Compound; Symmetry; System; Theory; Remark; IP [eV]
Sb4S3Se3; Pmc2_1, #26; two-dimensional (2D) nanosheet, 2 layers thick; rev-vdW-DF2; doubtful; 5.45
(100) ZnAcAsO surface; P4/nmm, #129; 6.2 Å thick film; DFT-HSE06; -; 3.76